[PBEsol on HSE06 geometries] zinc-blende Si0.5Ge0.5, Co interstitial defect, an ordered alloy, charge +1, spin 1, about Td symmetry, nucleus: Si with 4 Ge at 2.40 Å, 4.61 Å from the atom with the most spin, mean of 12 alike (remark: the isotropic part lacks core polarization): isotropic hyperfine constant a(²⁹Si) = -3.55 MHz, anisotropic HF interaction constant b for ²⁹Si (defined by A∥ = a + 2b) = -0.98 MHz
[r2SCAN] amorphous In-Zn oxide (In:Zn = 1:3), Zn atom (bonded to 4 O at 1.96 to 2.01 Å), defect-free, quenched sample 5 (remark: such values missed their lab check; a learned potential made the glass): C_Q(⁶⁷Zn) = 19.9 MHz, electric field gradient asymmetry parameter = 0.53
[PBEsol] HfO2:Y (Pca2₁, Y on 6.25% of cation sites, 1.56% of O sites vacant for charge balance), dopants filling adjacent (010) cation planes in turn, zero stress, Hf30Y2O63 supercell, single domain, axis 1 ∥ long axis, axis 3 ∥ P (fluorite reference) (remark: not checked against measurements): piezoelectric tensor component d33 = -2.4 pm/V, piezoelectric tensor component d31 = -2.4 pm/V, piezoelectric tensor component d32 = -2.2 pm/V, piezoelectric tensor component d15 = -2.8 pm/V, piezoelectric tensor component d24 = 7.4 pm/V, film piezoelectric modulus d33,f under substrate clamping, along c = -3.90 pm/V
[r2SCAN] 2H-Se2W, Se-site vacancy paired with a N atom occupying a Se lattice site, 2H, exp. lattice, Q = -1, C1 point symmetry (remark: the ground state's spin is unsure): mean N–W distance (defect N to 3 W neighbours) = 2.011 angstrom, net μ_spin = 0 Bohr magnetons
[HSE06] ordered Hf0.5Zr0.5O2 (Pc), Zn atom occupying a Hf lattice site, polar orthorhombic phase, Hf and Zr in alternate (001) planes, charge -1, spin 1/2, about C1 symmetry, nucleus: Hf with 7 O at 2.03 to 2.27 Å, 4.69 Å from the atom with the most spin (remark: this charge is never the stable one; the isotropic part lacks core polarization): principal component of A(¹⁷⁷Hf) with the smallest absolute value = 2.25 MHz, intermediate-magnitude principal value of the ¹⁷⁷Hf hyperfine tensor = 2.30 MHz, ¹⁷⁷Hf principal hyperfine coupling constant (largest in magnitude) = 5.03 MHz
[r2SCAN] Hf (P6_3/mmc), Ge diffusion by exchange with a vacancy, substituting for Hf, as a complex with a vacant Hf site: local magnetic moment on Ge in the transition state = 0 Bohr magnetons, relaxation volume at the saddle point = -11.8 Å³, shortest Ge–Hf separation in the transition-state geometry = 2.72 angstrom
[HSE06] rhombohedral BaTiO3 (R3m), interstitial Zn (remark: a lower state may be missing; this method missed its lab check on levels): emission linewidth at 300 K for hole capture by the +1 charge state = 0.72 eV
[ωB97M-V/SMD//B3LYP-D4] aqueous Si–Ge oxidation reaction between H2O2 and the SiH2(GeH3)–GeH3 molecular cluster model of SiGe, stepwise oxidative pathway, 1 M etchant, 6 added explicit waters (remark: this method missed its lab check; ωB97M-V's barriers for Ge and SiGe are far above those from measured etch rates): activation free energy at 25 °C (largest rise from the reactants or any earlier minimum) = 124.8 kJ mol⁻¹, log10 of the Eyring rate constant per bond (s⁻¹) at 25 °C and 1 M etchant = -9.1, log k2 (Eyring, per bond, k2 in M⁻¹ s⁻¹, 25 °C, infinite dilution) = -9.1
[r2SCAN] CW (P-6m2), WC-type phase, under pure shear stress on (10-11) along [-12-10] (remark: not checked against measurements): engineering shear strain γm corresponding to the stress maximum = 19.7 %
[r2SCAN] single C atom inserted into amorphous Ti35Si22N43, in the deepest energy well of each simulation box, averaged over boxes (remark: a most stable site has a host atom moved to another place, and a lower one may have been missed; a learned potential made the glass): dNN of C = 1.92 angstrom, first-shell coordination number of C = 5
[r²SCAN on HSE06 geometries] alpha-quartz O2Si (P3_221), Tc atom occupying a Si lattice site, charge +1, spin 1, about C2 symmetry, nucleus: O with 2 Si at 1.60 to 1.62 Å, 4.1 Å from the atom with the most spin, mean of 2 alike: ¹⁷O quadrupole coupling constant = -4.99 MHz, site spin magnetisation (Voronoi-cell integration) = 0.003 electrons
[rev-vdW-DF2] transition state for diffusion of C into the Si/Ti-terminated C54-TiSi2(131) surface, axes a < b < c, 1.4 C atoms/nm², between its most stable site on the surface and that up to 2.15 Å deep (remark: the highest saddle may be that of a move along the surface; the saddle leads to a state with a displaced host atom): greatest distance moved by a host atom = 1.44 angstrom, elastic energy of the host crystal = 1.60 eV
[HISS] 4H-CSi, C-site vacancy paired with a N atom occupying a C lattice site, h and k C sites, moment 0 μB for q = +1 and 1 μB for q = 0, metastable structure for q = +1 (remark: such values missed their lab check): emission FWHM at 0 K for electron capture in charge state +1 = 0.41 eV, emission linewidth at 0 K for hole capture by the 0 charge state = 0.41 eV
[r2SCAN] AlN (P6_3mc), brittle cleavage along a (10-10) sheet of Sn solutes occupying Al lattice sites, wurtzite, 1.62 Sn atoms/nm² (1 per 4 primitive surface cells), charge-neutral supercell, cleaved across an interlayer spacing of 1.79 Å, both faces terminated by Al and N, Sn at the relaxed surface after cleavage: net Bader charge of tin = 1.45 e, shortest tin-nitrogen distance = 2.025 angstrom, signed perpendicular distance Δz of Sn above the outermost atom of the host = 0.41 angstrom, μ(Sn) = 0.26 Bohr magnetons
[rev-vdW-DF2] elementary step CH2CHCH* + * → CHCHCH* + H* on Ni2Al3(10-11) with Al termination (remark: this method missed its lab check): barrier height from the adsorbed reactant to the transition state = 1.10 eV
[rev-vdW-DF2] reaction Al(N(CH3)2)(Me-amd)* → Al(N(CH3)2)* + Me-amd* on Al-terminated NiAl(100), Me-amd: N,N'-dimethylacetamidinate (remark: this method missed its lab check): barrier height from the adsorbed reactant to the transition state = 0.67 eV